First-principles data

[PET-OMat-S (machine-learned potential)] ordered Cd0.2Zn0.8S0.4Se0.6 (space group Imm2), (100) plane strained biaxially by -3%, remaining dimensions unchanged: energy relative to the unstrained cell = 19.17 meV/atom, mean in-plane stress, positive in tension = -4.664 GPa
[DFT (PBEsol)] CdPb4Se5 (space group I4/mmm), (110) plane strained biaxially by +2%, remaining dimensions unchanged: energy relative to the unstrained cell = 8.993 meV/atom, mean in-plane stress, positive in tension = 2.441 GPa
[DFT-LDA] alpha-Mg2V2O7 (space group P2_1/c), [010] axis strained uniaxially by -1%: energy relative to the unstrained cell = 0.525 meV/atom, uniaxial stress, positive in tension = -1.408 GPa
[SevenNet-0 (machine-learned potential)] Y3C2 (space group R-3m), +0.8% (11-20) biaxial strain: energy relative to the unstrained cell = 1.058 meV/atom, mean in-plane stress, positive in tension = 1.005 GPa